First-principles data

At the r2SCAN+U+rVV10 level, CrF6V2 (space group P2_1/c) shows a largest site-resolved magnetic moment of 3.16 μB, a saturation magnetization of 0.00 T and a FM stabilisation energy against the most favourable competing order of -1 meV per magnetic atom.